{"formula": "Sc3Ti4", "sg": "P63/m", "xc": "r2SCAN", "remark": "metallic, and in good metals electrons carry most of the heat", "ratio of bulk modulus to shear modulus": 2.08, "speed of longitudinal sound waves [km s⁻¹]": 5.67, "transverse wave speed c_T [km s⁻¹]": 3.07, "average elastic wave velocity v_m [km s⁻¹]": 3.42, "θ_D [K]": 374, "κ_L,min [W/(m K)]": 0.88}
{"formula": "Y4Rh7Sb6", "sg": "Im-3m", "xc": "r2SCAN", "remark": "metallic, and in good metals electrons carry most of the heat", "ratio of bulk modulus to shear modulus": 2.19, "speed of longitudinal sound waves [km s⁻¹]": 4.84, "transverse wave speed c_T [km s⁻¹]": 2.58, "average elastic wave velocity v_m [km s⁻¹]": 2.88, "θ_D [K]": 318, "κ_L,min [W/(m K)]": 0.76}
{"formula": "Rb2Ag2HfTe4", "sg": "C222", "xc": "r2SCAN+rVV10", "ratio of bulk modulus to shear modulus": 2.01, "speed of longitudinal sound waves [km s⁻¹]": 2.57, "transverse wave speed c_T [km s⁻¹]": 1.41, "average elastic wave velocity v_m [km s⁻¹]": 1.57, "θ_D [K]": 144, "κ_L,min [W/(m K)]": 0.28}
{"formula": "Sr2Zn3As2O2", "sg": "I4/mmm", "xc": "r2SCAN", "ratio of bulk modulus to shear modulus": 1.61, "speed of longitudinal sound waves [km s⁻¹]": 4.86, "transverse wave speed c_T [km s⁻¹]": 2.83, "average elastic wave velocity v_m [km s⁻¹]": 3.14, "θ_D [K]": 360, "κ_L,min [W/(m K)]": 0.87}
{"formula": "LaFeAl4", "sg": "Pmma", "xc": "r2SCAN", "remark": "metallic, and in good metals electrons carry most of the heat", "ratio of bulk modulus to shear modulus": 1.37, "speed of longitudinal sound waves [km s⁻¹]": 5.91, "transverse wave speed c_T [km s⁻¹]": 3.59, "average elastic wave velocity v_m [km s⁻¹]": 3.97, "θ_D [K]": 447, "κ_L,min [W/(m K)]": 1.0}
{"formula": "ordered YSe0.2S0.8", "sg": "C2/m", "xc": "r2SCAN", "remark": "metallic, and in good metals electrons carry most of the heat", "ratio of bulk modulus to shear modulus": 2.05, "speed of longitudinal sound waves [km s⁻¹]": 5.61, "transverse wave speed c_T [km s⁻¹]": 3.05, "average elastic wave velocity v_m [km s⁻¹]": 3.40, "θ_D [K]": 363, "κ_L,min [W/(m K)]": 0.84}
{"formula": "Sc2NiIn", "sg": "P4/mmm", "xc": "r2SCAN", "remark": "metallic, and in good metals electrons carry most of the heat", "ratio of bulk modulus to shear modulus": 2.07, "speed of longitudinal sound waves [km s⁻¹]": 5.06, "transverse wave speed c_T [km s⁻¹]": 2.74, "average elastic wave velocity v_m [km s⁻¹]": 3.06, "θ_D [K]": 342, "κ_L,min [W/(m K)]": 0.82}
{"formula": "FeNi2ZnN", "sg": "P4/mmm", "xc": "r2SCAN", "remark": "metallic, and in good metals electrons carry most of the heat", "ratio of bulk modulus to shear modulus": 2.41, "speed of longitudinal sound waves [km s⁻¹]": 6.20, "transverse wave speed c_T [km s⁻¹]": 3.21, "average elastic wave velocity v_m [km s⁻¹]": 3.59, "θ_D [K]": 486, "κ_L,min [W/(m K)]": 1.5}
{"formula": "K2ZrTe3", "sg": "P21/c", "xc": "r2SCAN+rVV10", "ratio of bulk modulus to shear modulus": 2.55, "speed of longitudinal sound waves [km s⁻¹]": 2.49, "transverse wave speed c_T [km s⁻¹]": 1.26, "average elastic wave velocity v_m [km s⁻¹]": 1.42, "θ_D [K]": 128, "κ_L,min [W/(m K)]": 0.26}
{"formula": "BaBiAs2", "sg": "C2/m", "xc": "r2SCAN+rVV10", "ratio of bulk modulus to shear modulus": 1.63, "speed of longitudinal sound waves [km s⁻¹]": 3.13, "transverse wave speed c_T [km s⁻¹]": 1.82, "average elastic wave velocity v_m [km s⁻¹]": 2.02, "θ_D [K]": 192, "κ_L,min [W/(m K)]": 0.39}
{"formula": "Ca2MgGeN", "sg": "P4/mmm", "xc": "r2SCAN", "remark": "metallic, and in good metals electrons carry most of the heat", "ratio of bulk modulus to shear modulus": 1.29, "speed of longitudinal sound waves [km s⁻¹]": 6.49, "transverse wave speed c_T [km s⁻¹]": 4.01, "average elastic wave velocity v_m [km s⁻¹]": 4.42, "θ_D [K]": 487, "κ_L,min [W/(m K)]": 1.1}
{"formula": "Sc5Ge2Bi2", "sg": "Cmce", "xc": "r2SCAN", "remark": "metallic, and in good metals electrons carry most of the heat", "ratio of bulk modulus to shear modulus": 1.64, "speed of longitudinal sound waves [km s⁻¹]": 4.54, "transverse wave speed c_T [km s⁻¹]": 2.63, "average elastic wave velocity v_m [km s⁻¹]": 2.92, "θ_D [K]": 307, "κ_L,min [W/(m K)]": 0.68}
{"formula": "V6GaSn", "sg": "Pm-3", "xc": "r2SCAN", "remark": "metallic, and in good metals electrons carry most of the heat", "ratio of bulk modulus to shear modulus": 1.73, "speed of longitudinal sound waves [km s⁻¹]": 5.68, "transverse wave speed c_T [km s⁻¹]": 3.25, "average elastic wave velocity v_m [km s⁻¹]": 3.61, "θ_D [K]": 436, "κ_L,min [W/(m K)]": 1.1, "experiment": "V3Ga0.5Sn0.5 (alloy, beta-W, Pm-3n): Debye temperature = 340 K (Debye fit to 119Sn thermal shift; differs from recoil-free-fraction value, Mössbauer thermal shift)"}
{"formula": "Ta3Mo5", "sg": "R-3m", "xc": "r2SCAN", "remark": "metallic, and in good metals electrons carry most of the heat", "ratio of bulk modulus to shear modulus": 2.49, "speed of longitudinal sound waves [km s⁻¹]": 5.44, "transverse wave speed c_T [km s⁻¹]": 2.78, "average elastic wave velocity v_m [km s⁻¹]": 3.12, "θ_D [K]": 365, "κ_L,min [W/(m K)]": 0.95}
{"formula": "YbAg2", "sg": "Imma", "xc": "r2SCAN", "remark": "metallic, and in good metals electrons carry most of the heat", "ratio of bulk modulus to shear modulus": 3.23, "speed of longitudinal sound waves [km s⁻¹]": 3.05, "transverse wave speed c_T [km s⁻¹]": 1.43, "average elastic wave velocity v_m [km s⁻¹]": 1.61, "θ_D [K]": 170, "κ_L,min [W/(m K)]": 0.42}
{"formula": "MoFeSn", "sg": "F-43m", "xc": "r2SCAN", "ratio of bulk modulus to shear modulus": 2.95, "speed of longitudinal sound waves [km s⁻¹]": 5.51, "transverse wave speed c_T [km s⁻¹]": 2.66, "average elastic wave velocity v_m [km s⁻¹]": 2.99, "θ_D [K]": 349, "κ_L,min [W/(m K)]": 0.92}
{"formula": "ordered Y2Mg0.5Zn0.5Ag", "sg": "R-3m", "xc": "r2SCAN", "remark": "metallic, and in good metals electrons carry most of the heat", "ratio of bulk modulus to shear modulus": 2.55, "speed of longitudinal sound waves [km s⁻¹]": 4.07, "transverse wave speed c_T [km s⁻¹]": 2.07, "average elastic wave velocity v_m [km s⁻¹]": 2.32, "θ_D [K]": 238, "κ_L,min [W/(m K)]": 0.54}
{"formula": "LuScO2", "sg": "R-3m", "xc": "r2SCAN", "remark": "metallic, and in good metals electrons carry most of the heat", "ratio of bulk modulus to shear modulus": 2.17, "speed of longitudinal sound waves [km s⁻¹]": 5.66, "transverse wave speed c_T [km s⁻¹]": 3.02, "average elastic wave velocity v_m [km s⁻¹]": 3.38, "θ_D [K]": 400, "κ_L,min [W/(m K)]": 1.0}
{"formula": "Zr2CoAl3", "sg": "P63/mmc", "xc": "r2SCAN", "remark": "metallic, and in good metals electrons carry most of the heat", "ratio of bulk modulus to shear modulus": 1.37, "speed of longitudinal sound waves [km s⁻¹]": 6.86, "transverse wave speed c_T [km s⁻¹]": 4.17, "average elastic wave velocity v_m [km s⁻¹]": 4.61, "θ_D [K]": 538, "κ_L,min [W/(m K)]": 1.3}
{"formula": "AuNbS3", "sg": "P21/m", "xc": "r2SCAN+rVV10", "ratio of bulk modulus to shear modulus": 2.77, "speed of longitudinal sound waves [km s⁻¹]": 3.52, "transverse wave speed c_T [km s⁻¹]": 1.74, "average elastic wave velocity v_m [km s⁻¹]": 1.95, "θ_D [K]": 210, "κ_L,min [W/(m K)]": 0.51}
{"formula": "LaSc2Mg", "sg": "Immm", "xc": "r2SCAN", "remark": "metallic, and in good metals electrons carry most of the heat", "ratio of bulk modulus to shear modulus": 1.40, "speed of longitudinal sound waves [km s⁻¹]": 4.54, "transverse wave speed c_T [km s⁻¹]": 2.75, "average elastic wave velocity v_m [km s⁻¹]": 3.04, "θ_D [K]": 300, "κ_L,min [W/(m K)]": 0.61}
{"formula": "InSn4Bi", "sg": "C2/m", "xc": "r2SCAN", "remark": "metallic, and in good metals electrons carry most of the heat", "ratio of bulk modulus to shear modulus": 4.97, "speed of longitudinal sound waves [km s⁻¹]": 2.34, "transverse wave speed c_T [km s⁻¹]": 0.93, "average elastic wave velocity v_m [km s⁻¹]": 1.06, "θ_D [K]": 103, "κ_L,min [W/(m K)]": 0.25}
{"formula": "Mn2Pt9Ag", "sg": "P4/mmm", "xc": "r2SCAN", "remark": "metallic, and in good metals electrons carry most of the heat", "ratio of bulk modulus to shear modulus": 2.93, "speed of longitudinal sound waves [km s⁻¹]": 4.25, "transverse wave speed c_T [km s⁻¹]": 2.06, "average elastic wave velocity v_m [km s⁻¹]": 2.31, "θ_D [K]": 278, "κ_L,min [W/(m K)]": 0.76}
{"formula": "Cu2HfIn", "sg": "P63/mmc", "xc": "r2SCAN", "remark": "metallic, and in good metals electrons carry most of the heat", "ratio of bulk modulus to shear modulus": 2.15, "speed of longitudinal sound waves [km s⁻¹]": 4.51, "transverse wave speed c_T [km s⁻¹]": 2.42, "average elastic wave velocity v_m [km s⁻¹]": 2.70, "θ_D [K]": 317, "κ_L,min [W/(m K)]": 0.81}
{"formula": "MgPt5", "sg": "Cmmm", "xc": "r2SCAN", "remark": "metallic, and in good metals electrons carry most of the heat", "ratio of bulk modulus to shear modulus": 2.60, "speed of longitudinal sound waves [km s⁻¹]": 4.33, "transverse wave speed c_T [km s⁻¹]": 2.18, "average elastic wave velocity v_m [km s⁻¹]": 2.45, "θ_D [K]": 294, "κ_L,min [W/(m K)]": 0.79}
{"formula": "Zr2CoCu", "sg": "P21/m", "xc": "r2SCAN", "remark": "metallic, and in good metals electrons carry most of the heat", "ratio of bulk modulus to shear modulus": 3.58, "speed of longitudinal sound waves [km s⁻¹]": 4.76, "transverse wave speed c_T [km s⁻¹]": 2.15, "average elastic wave velocity v_m [km s⁻¹]": 2.42, "θ_D [K]": 281, "κ_L,min [W/(m K)]": 0.76}
{"formula": "AgNbO(SeO3)2", "sg": "Cmcm", "xc": "r2SCAN+rVV10", "ratio of bulk modulus to shear modulus": 1.34, "speed of longitudinal sound waves [km s⁻¹]": 4.45, "transverse wave speed c_T [km s⁻¹]": 2.72, "average elastic wave velocity v_m [km s⁻¹]": 3.01, "θ_D [K]": 374, "κ_L,min [W/(m K)]": 0.96}
{"formula": "Cr2Te3", "sg": "P-31c", "xc": "r2SCAN", "remark": "metallic, and in good metals electrons carry most of the heat", "ratio of bulk modulus to shear modulus": 1.54, "speed of longitudinal sound waves [km s⁻¹]": 3.64, "transverse wave speed c_T [km s⁻¹]": 2.14, "average elastic wave velocity v_m [km s⁻¹]": 2.37, "θ_D [K]": 239, "κ_L,min [W/(m K)]": 0.51}
{"formula": "Mo3PtCuN", "sg": "P213", "xc": "r2SCAN", "remark": "metallic, and in good metals electrons carry most of the heat", "ratio of bulk modulus to shear modulus": 2.13, "speed of longitudinal sound waves [km s⁻¹]": 6.29, "transverse wave speed c_T [km s⁻¹]": 3.38, "average elastic wave velocity v_m [km s⁻¹]": 3.78, "θ_D [K]": 480, "κ_L,min [W/(m K)]": 1.3}
{"formula": "Ti4VGa3", "sg": "I4/mcm", "xc": "r2SCAN", "remark": "metallic, and in good metals electrons carry most of the heat", "ratio of bulk modulus to shear modulus": 1.61, "speed of longitudinal sound waves [km s⁻¹]": 6.26, "transverse wave speed c_T [km s⁻¹]": 3.65, "average elastic wave velocity v_m [km s⁻¹]": 4.05, "θ_D [K]": 480, "κ_L,min [W/(m K)]": 1.2}
{"formula": "BaZr2O5", "sg": "C2/m", "xc": "r2SCAN", "ratio of bulk modulus to shear modulus": 2.33, "speed of longitudinal sound waves [km s⁻¹]": 6.03, "transverse wave speed c_T [km s⁻¹]": 3.15, "average elastic wave velocity v_m [km s⁻¹]": 3.52, "θ_D [K]": 423, "κ_L,min [W/(m K)]": 1.1}
{"formula": "PdPtAg", "sg": "P3m1", "xc": "r2SCAN", "remark": "metallic, and in good metals electrons carry most of the heat", "ratio of bulk modulus to shear modulus": 3.27, "speed of longitudinal sound waves [km s⁻¹]": 4.21, "transverse wave speed c_T [km s⁻¹]": 1.96, "average elastic wave velocity v_m [km s⁻¹]": 2.21, "θ_D [K]": 263, "κ_L,min [W/(m K)]": 0.72}